{"compound": "(010)-oriented Mg5O6V surface", "space_group": "C2/m", "system": "13.4 Å film", "method": "HSE06 hybrid DFT", "remark": "doubtful: the k-mesh, or the interpolation on it, may be too coarse", "work function φ [eV]": 2.90}
{"compound": "ZnIr2Sn2", "space_group": "P-3m1", "system": "(0001) surface, 11.0 Å film", "method": "HSE06 hybrid DFT", "work function φ [eV]": 4.40}
{"compound": "(11-20)-oriented C2Hf2NTa surface", "space_group": "P3m1", "system": "9.6 Å film", "method": "r2SCAN meta-GGA", "work function φ [eV]": 3.32}
{"compound": "Ti3Pt2NiGe3", "space_group": "Imm2", "system": "(010) surface, 12.3 Å film", "method": "DFT (PBEsol)", "work function φ [eV]": 4.39}
{"compound": "(11-20)-oriented CHf2Sn surface", "space_group": "R3m", "system": "8.2 Å film", "method": "HSE06 hybrid DFT", "work function φ [eV]": 3.71}
{"compound": "(010)-oriented BaCuSn surface", "space_group": "C2/m", "system": "4.4 Å film", "method": "DFT (PBEsol)", "work function φ [eV]": 2.57}
{"compound": "(100)-oriented CNO2Sc4 surface", "space_group": "I4/mmm", "system": "4.5 Å film", "method": "DFT (PBEsol)", "work function φ [eV]": 2.12}
{"compound": "(110)-oriented Hf2MoRu surface", "space_group": "P4/mmm", "system": "6.8 Å film", "method": "DFT (PBEsol)", "work function φ [eV]": 4.47}
{"compound": "(001)-oriented NV3Zn2 surface", "space_group": "P4132", "system": "4.9 Å film", "method": "DFT (PBEsol)", "work function φ [eV]": 4.15}
{"compound": "(100)-oriented CrB-type niobium monoboride surface", "space_group": "Cmcm", "system": "8.2 Å film", "method": "HSE06 hybrid DFT", "work function φ [eV]": 3.91, "experiment": "NbB (Cmcm): work function = 3.61 eV (298 K)"}
{"compound": "(110)-oriented N2TaW surface", "space_group": "Cmc21", "system": "4.1 Å film", "method": "BEEF-vdW", "work function φ [eV]": 3.78}
{"compound": "(110)-oriented AuGaZn4 surface", "space_group": "P4/mmm", "system": "4.8 Å film", "method": "r2SCAN meta-GGA", "remark": "doubtful", "work function φ [eV]": 4.46}
{"compound": "AlCo2Ga", "system": "(110) surface slab, about 8 Å thick, with Mn for the outermost Al", "method": "HSEsol", "remark": "doubtful", "work function φ [eV]": 4.77}
{"compound": "(100)-oriented NNi2Ti6 surface", "space_group": "C2/m", "system": "20.1 Å film", "method": "DFT (PBEsol)", "work function φ [eV]": 4.62}
{"compound": "(11-20)-oriented CSi3Sn surface", "space_group": "R3m", "system": "5.5 Å film", "method": "DFT (PBEsol)", "work function φ [eV]": 4.49}
{"compound": "(001)-oriented IrNi surface", "space_group": "I41/amd", "system": "7.5 Å film", "method": "r²SCAN+rVV10", "work function φ [eV]": 5.47}
{"compound": "(111)-oriented CmO2 surface", "space_group": "Fm-3m", "system": "9.3 Å film", "method": "PBEsol+SOC", "remark": "doubtful", "work function φ [eV]": 5.37}
{"compound": "MnTa", "system": "(110) surface slab, about 13 Å thick, with Co for the outermost Mn", "method": "HSE06 hybrid DFT", "work function φ [eV]": 4.56}
{"compound": "(010)-oriented CN surface", "space_group": "Pnnm", "system": "15.8 Å film", "method": "BLYP+D3(BJ)", "remark": "doubtful", "work function φ [eV]": 3.93}
{"compound": "(010)-oriented Au2NbTa surface", "space_group": "Cmm2", "system": "4.2 Å film", "method": "optB88-vdW", "work function φ [eV]": 4.45}
{"compound": "(100)-oriented Cr7V surface", "space_group": "I4/mmm", "system": "8.0 Å film", "method": "vdW-DF2", "work function φ [eV]": 5.04}
{"compound": "(010)-oriented B4TaW2 surface", "space_group": "Immm", "system": "8.0 Å film", "method": "r2SCAN meta-GGA", "work function φ [eV]": 4.87}
{"compound": "(11-20)-oriented PPtY surface", "space_group": "P-6m2", "system": "10.2 Å film", "method": "v2-sregTM", "work function φ [eV]": 4.12}
{"compound": "Y4Au3Zn", "space_group": "P4/mmm", "system": "(110) surface, 5.0 Å film", "method": "r²SCAN+SOC", "work function φ [eV]": 3.39}
{"compound": "Bi3AsTe3", "space_group": "P21/m", "system": "(010) surface, 10.8 Å film", "method": "DFT-LDA", "work function φ [eV]": 4.77}
{"compound": "(101)-oriented Al4Co5In surface", "space_group": "P4/mmm", "system": "8.4 Å film", "method": "DFT (PBEsol)", "work function φ [eV]": 4.05}
{"compound": "(100)-oriented Ca2Mg5Y surface", "space_group": "I4/mmm", "system": "8.0 Å film", "method": "DFT (PBEsol)", "work function φ [eV]": 3.42}
{"compound": "(11-20)-oriented AgCu6 surface", "space_group": "R-3", "system": "6.8 Å film", "method": "r2SCAN meta-GGA", "work function φ [eV]": 4.37}
{"compound": "(11-20)-oriented AsS2Y3 surface", "space_group": "P-3m1", "system": "7.9 Å film", "method": "DFT-LDA", "work function φ [eV]": 3.38}
{"compound": "(100)-oriented Ag2BaGaSn surface", "space_group": "P4/nmm", "system": "7.1 Å film", "method": "DFT (PBEsol)", "work function φ [eV]": 3.52}
{"compound": "Ni2AuIn4", "system": "(10-11) film, about 7 Å thick (on the ordered crystal's own axes), with Ag for the outermost In", "method": "SOGGA", "work function φ [eV]": 4.21}
{"compound": "(010)-oriented InPd2RhSn2Y3 surface", "space_group": "Amm2", "system": "19.9 Å film", "method": "DFT (PBEsol)", "work function φ [eV]": 3.48}